Simulation summary

1. Hg2Ag2Zr15Sb in P42/m, tetragonal, (310) surface plane: r2SCAN+rVV10 surface energy 2.08 J/m²
2. Ga3Ba7 in P63mc, hexagonal: r2SCAN+rVV10 bulk modulus 13 GPa
3. SnPtSe in Pca21, orthorhombic: r2SCAN+rVV10 net magnetic moment 0.00 μB per atom
4. InHo2Ge2 in P4/mbm, tetragonal: r2SCAN density 8.79 g/cm³, energy above competing phases 5 meV/atom, states at Fermi level 0.44 per eV per atom
5. B4O3N2 in Cm, monoclinic, (130) surface plane: r2SCAN (remark: may be polar) surface energy 2.03 J/m²
6. Ga4Ni16Ta6Ge3 in I4/mmm, tetragonal, (110) surface plane, spin polarization neglected: r2SCAN work function 4.68 eV
7. ordered Hg0.5Cd0.5S in P3m1, trigonal: r2SCAN+rVV10 net magnetic moment 0.00 μB per atom
8. BaSb2Te4 in C2/m, (10-1) surface: r2SCAN+rVV10 ionization potential 5.24 eV
9. Os5MnHf6 in Immm, orthorhombic: r2SCAN net magnetic moment 0.00 μB per atom
10. PbTe23S12O84 in P1, triclinic: HSE06 computed band gap 2.84 eV
11. V17S32 in R3m, rhombohedral: HSE06 computed band gap 0.97 eV
12. MoTiB3 in Cmcm, orthorhombic: r2SCAN density 6.35 g/cm³, energy above competing phases 15 meV/atom, cohesive energy 6.62 eV/atom, states at Fermi level 0.30 per eV per atom
13. ZrGa5ZnN7 in P21, monoclinic, (40-1) surface plane: r2SCAN surface energy 1.79 J/m²
14. HgMoTe2 in P63/mmc: r2SCAN+rVV10 bulk modulus 34 GPa
15. Sn2Te5 in R-3m, rhombohedral: r2SCAN+rVV10 mean surface energy of the equilibrium shape 0.28 J/m², share of the equilibrium shape on its main form of face 46 %, flatness of the equilibrium shape 2.13, elongation of the equilibrium shape 1, sphericity of the equilibrium shape 0.84, formation energy of a 5 nm particle -0.057 eV per atom
16. Pd2CaO5 in Pbam, orthorhombic: r2SCAN formation energy -1.20 eV per atom
17. ordered CaTe0.5Se0.5 in Pmmn, orthorhombic, (102) surface plane: r2SCAN+rVV10 surface energy 0.49 J/m²
18. zinc-blende ZnSe in F-43m: r2SCAN+rVV10 density 5.34 g/cm³, cohesive energy 3.02 eV/atom [lab value: density = 5.266 g/cm³ (cubic, 300 K), cohesive energy = 119.2 kcal/mol (atomization energy per formula unit)]
19. In14AgSr8SbSe16S16 in Pm, monoclinic: HSEsol computed band gap with spin-orbit coupling 1.36 eV, density 4.78 g/cm³, energy above competing phases 32 meV/atom
20. ZnBePo2 in I-42d, tetragonal, interstitial hydrogen atom: the study of a defect (r2SCAN, against HSE06's band edges) defect's formation energy in mid-gap, under the growth that favours it 1.84 eV
21. Sc2Si2S7 in P21/c, monoclinic: r2SCAN volume 20.9 Å³ per atom
22. GaLiS2 in I-42d, tetragonal: a fit to the RPA's screening (on r2SCAN's bands) inverse range of the screening 1.22 Å⁻¹
23. Mg5K2B4N8 in C2/c, monoclinic: r2SCAN formation energy -0.98 eV per atom
24. CoRuAlSi in F-43m: r2SCAN net magnetic moment 0.00 μB per atom
25. CsRb2Cu3As2O8 in R-3m, rhombohedral, (0001) surface plane: r2SCAN ionization potential 4.40 eV
26. Ta4NiMg3Bi2La2Sr4O24 in P-1, triclinic: HSE06 computed band gap 4.72 eV
27. TaHfMgN3 in R3m, rhombohedral: r2SCAN density 10.73 g/cm³, energy above competing phases 134 meV/atom, cohesive energy 6.52 eV/atom, states at Fermi level 0.06 per eV per atom
28. InRuLaH2 in P63/mmc, hexagonal, (11-24) surface plane: r2SCAN surface energy 0.99 J/m²
29. CdTe in Pbca, orthorhombic: HSE06 computed band gap 1.67 eV [lab value: CdTe (phase not stated): band gap = 1.55 eV (77 K, Γ6-Γ8 separation)]
30. Ta7Hf9N24 in Pm, monoclinic: r2SCAN bulk modulus 283 GPa
31. Ge5NbOF15 in P1, triclinic: r2SCAN+rVV10 computed band gap 3.79 eV
32. ZrSeS in P-31m, trigonal: r2SCAN+rVV10 formation energy -1.68 eV per atom